First-principles data

Compound, Space group, System, Method, Remark, Result
Fe4CoAl, #123, -, PET-OMat-S (machine-learned potential), -, cell volume per atom 12 Å^3/atom
Hf2ZrSnSe8, P2/m, "P substituting for Se (site 2 of 4), 1 in 16", rVV10, -, length of lattice vector a 6.665 angstrom; unit cell dimension b 3.803 angstrom; c-axis length 12.29 angstrom; ⟨d⟩ from the doped site to its 3 NNs 2.643 angstrom; relative change in volume per atom -1.330 %
Ru2PtGa3 (010) surface, #65, film thickness 12.7 Å, EV93, -, density of states N(E) averaged over approximately EF ± 0.2 eV 0.425 states/eV per atom
ordered LaP0.2As0.8, #71, -, HISS, -, calculated minimum direct energy gap 0.608 eV
CrIr (100) surface, #65, film thickness 8.6 Å, r²SCAN+rVV10, "doubtful: the run may have ended in a false, metastable or unconverged electronic or spin state", surface energy 3.2 J/m²
Ti3W4 (010) surface, #42, film thickness 11.3 Å, r²SCAN+rVV10, -, surface energy 3.1 J/m²
FrAlGe (100) surface, #129, film thickness 10.8 Å, HSE06, -, WF 2.5 eV
Sn3GeSSe7, Cm, "sheet, 1 layer", rVV10, doubtful, CBM depth below vacuum 5.6 eV
Ca2ZrSnN4, #10, -, GAM, -, cell volume per atom 14 Å^3/atom
AgCu7 (110) surface, #123, film thickness 5.5 Å, PET-OMat-S (machine-learned potential), -, surface energy 1.4 J/m²
Al2B3P4As, R3m, -, MACE-MPA-0 (machine-learned potential), -, Voigt–Reuss–Hill shear modulus 49.42 GPa; Hill-averaged Young's modulus 127.6 GPa; c11 161.3 GPa; c12 59.68 GPa; c13 62.07 GPa; c33 239.1 GPa
Cr8Sn, #139, -, r²SCAN, -, calculated bandgap energy 0.0 eV
stannite Cu2HgSnSe4, -, "Pt substituting for Sn (Pt_Sn), sublattice concentration 1/4", PBEsol, -, calculated occupied-unoccupied gap 0.000 eV
YCuZn (10-10) surface, #189, film thickness 6.1 Å, HSE06, -, WF 2.9 eV
ordered GaTe0.5S0.5, #164, "isolated sheet, number of layers: 1", HSE06+D3, -, calculated bandgap energy 1.7 eV
CaRhSi, #129, -, r²SCAN, -, density of states N(E) averaged over approximately EF ± 0.4 eV 0.489 states/eV per atom
LaAs2 (001) surface, #14, film thickness 10.2 Å, PBEsol, -, surface energy 1.0 J/m²
Ta5Pd (110) surface, #123, film thickness 9.3 Å, r²SCAN, -, density of states N(E) averaged over approximately EF ± 0.2 eV 0.989 states/eV per atom
MgGeO3, #5, -, HSE06, -, length of lattice vector a 15.42 angstrom; unit cell dimension b 8.955 angstrom; c-axis length 10.01 angstrom
HfTi2GeO8, #6, "neutral antisite Hf on the Ti sublattice (Hf_Ti) (site 2 of 2), 24-site supercell, all Δμ = 0 relative to the elemental phases", MACE-MPA-0 (machine-learned potential), doubtful, formation energy -1.1 eV
Hf3O, #167, -, r²SCAN, -, ΔEf -1.5 eV per atom
TiP2O6F2, #147, "Ge substituting for P (Ge_P), sublattice concentration 1/6", LDA, doubtful, total magnetic moment per cell 0.393 Bohr magnetons; largest atomic spin magnetic moment 0.024 Bohr magnetons
RbGeBr2I, #11, "neutral antisite I on the Ge sublattice (I_Ge), 30-atom supercell", PBEsol, -, total magnetic moment per cell 1 Bohr magnetons; largest atomic spin magnetic moment 0.184 Bohr magnetons
YCd2BiO6, #146, "neutral Bi vacancy defect (Vac_Bi), 40-site supercell, all Δμ = 0 relative to the elemental phases", PBEsol, -, formation energy 11.0 eV